First-principles data

r2SCAN on r2SCAN+rVV10 geometries predicts that a surface Ta atom (bonded to 5 N, and to N of the adsorbate; 0.5 Å below the adsorbate-free surface's top heavy atom) beside reacted SiMe3(NMe2) (split into C3H9Si (on N) and C2H6N (on Ta)) on distorted cubic TaN(100) without adsorbates (adsorbate coverage of 0.65 per nm²) (remark: the thin slab distorts; the surface is metastable, as it has a lower form; other products may be lower) has a Ta Bader charge (ground state) of 1.91 e and a Bader charge of Ta with the core hole (hole charge included) of 1.38 e.